First-principles data

## (V_O + 2H) defect near the interface of orthorhombic Hf0.5Zr0.5O2(100) on an amorphous SiO2 layer, 3.0 Å into the orthorhombic Hf0.5Zr0.5O2 from interface 1
HSE06 hybrid DFT results
remark: one site in one model; not checked against measurements
binding energy (positive if bound) relative to 2 free H atoms (charge +1 before and after): 3.67 eV
binding energy (positive if bound) relative to 2 free H atoms (charge 0 before and after): 5.45 eV
binding energy (positive if bound) relative to 2 free H atoms (charge -1 before and after): 5.41 eV
binding energy (positive if bound) relative to 2 free H atoms (charge -2 before and after): 5.33 eV
binding energy (positive if bound) relative to 2 free H atoms (Fermi level at the CBM of orthorhombic Hf0.5Zr0.5O2): 5.33 eV